formula & symmetry & case & method & result \\
\hline
BaZn2Si2O7 & Cmcm & Si vacancy, in the growth that favours it most & r²SCAN with HSE06 band edges & E$_{form}$ at the VBM (q = +2) 2.55 eV; E$_{form}$ at the VBM (q = +1) 3.42 eV; E$_{form}$ at the VBM (q = 0) 5.26 eV; E$_{form}$ at the VBM (q = -1) 7.89 eV; E$_{form}$ at the VBM (q = -2) 10.75 eV; E$_{form}$ at the VBM (q = -3) 14.86 eV \\
PdS$_2$O$_7$ (0 0 1) surface & P2$_1$/c & terminated by O (out of SO$_3$), with SO$_2$ (out of SO$_3$) and O beneath & DFT (r2SCAN) & avg. surface energy γ$_s$ 0.39 J/m^2; position of filled surface states above the valence band edge 0.20 eV; empty surface state depth below E$_C$ 0.94 eV; half the trace of the mean surface stress tensor (tensile positive) 1.5 N/m \\
RbSb2 & C2/m & Sb vacancy, site 4i at 0.43 0 0.18 & hybrid DFT (HSE06) & acceptor ionization energy (0/-1) 0.08 eV; (0/-1) thermodynamic transition level below the conduction band edge 0.80 eV \\
Ni5Zn2Al & I4/mmm & (001) surface, ending in half a plane of Zn over 2 Ni & DFT (r2SCAN) & surface energy σ 2.09 J/m^2 \\
ZnTi(BO$_3$)$_2$ & P2$_1$/c & N substituting for O (N$_\text{O}$), 4e Wyckoff site, (x, y, z) = (0.48, 0.54, 0.76) & hybrid DFT (HSE06) & (+1/0) thermodynamic transition level above the valence band edge 1.15 eV; donor ionization energy (+1/0) 3.24 eV; acceptor ionization energy (0/-1) 1.96 eV; (0/-1) thermodynamic transition level below the conduction band edge 2.43 eV \\
ordered Hf$_{0.5}$Zr$_{0.5}$O$_2$ & P$\bar{1}$ & - & DFT (r2SCAN) & distance to the convex hull 0.0 meV/atom; cohesive energy (E$_{coh}$) 7.67 eV atom⁻¹; density ρ 7.92 g cm⁻³; heat of formation with spin-orbit effects included -3.769 eV atom⁻¹ \\
NiAs-type CrTe (0001) surface & P6$_3$/mmc & terminated by a half layer of Te, with Cr beneath & DFT (r2SCAN) & surface energy σ 0.61 J/m^2 \\
CaCrOTe$_2$ (2 0 $\bar{1}$) surface & C2/m & terminated by a half layer of Te, with a half layer of Cr, a half layer of Te and Te beneath & DFT (r2SCAN) & tensile surface stress τ averaged over in-plane directions 0.3 N/m \\